Calculated properties

formula & system & functional & remark & result \\
\hline
gaseous Co(PF3)3 & name: tris(trifluorophosphine)cobalt & G0W0@ωB97X-D3(BJ)//ωB97X-D3(BJ) & not checked against measurements & binding energy of occupied level 19 (counted from the highest, with levels of like energy grouped) 22.7 eV; binding energy of occupied level 20 (counted from the highest, with levels of like energy grouped) 38.4 eV; binding energy of occupied level 21 (counted from the highest, with levels of like energy grouped) 39.9 eV \\
gaseous IrCp2 & name: bis(cyclopentadienyl)iridium & G0W0@ωB97X-D3(BJ)//ωB97X-D3(BJ) & not checked against measurements & binding energy of occupied level 19 (counted from the highest, with levels of like energy grouped) 17.9 eV; binding energy of occupied level 20 (counted from the highest, with levels of like energy grouped) 22.4 eV; binding energy of occupied level 21 (counted from the highest, with levels of like energy grouped) 26.9 eV \\
gaseous Ir(C5Me5)(CO) & name: carbonyl(pentamethylcyclopentadienyl)iridium & G0W0@ωB97X-D3(BJ)//ωB97X-D3(BJ) & not checked against measurements; a ground state's spin is unsure & binding energy of occupied level 19 (counted from the highest, with levels of like energy grouped) 14.6 eV; binding energy of occupied level 20 (counted from the highest, with levels of like energy grouped) 14.9 eV; binding energy of occupied level 21 (counted from the highest, with levels of like energy grouped) 14.9 eV; binding energy of occupied level 22 (counted from the highest, with levels of like energy grouped) 15.6 eV; binding energy of occupied level 23 (counted from the highest, with levels of like energy grouped) 15.9 eV; binding energy of occupied level 24 (counted from the highest, with levels of like energy grouped) 17.2 eV \\
gaseous Ir(MeCp)2 & name: bis(methylcyclopentadienyl)iridium & G0W0@ωB97X-D3(BJ)//ωB97X-D3(BJ) & not checked against measurements & binding energy of occupied level 19 (counted from the highest, with levels of like energy grouped) 13.5 eV; binding energy of occupied level 20 (counted from the highest, with levels of like energy grouped) 13.7 eV; binding energy of occupied level 21 (counted from the highest, with levels of like energy grouped) 14.2 eV; binding energy of occupied level 22 (counted from the highest, with levels of like energy grouped) 14.4 eV; binding energy of occupied level 23 (counted from the highest, with levels of like energy grouped) 14.8 eV; binding energy of occupied level 24 (counted from the highest, with levels of like energy grouped) 16.6 eV \\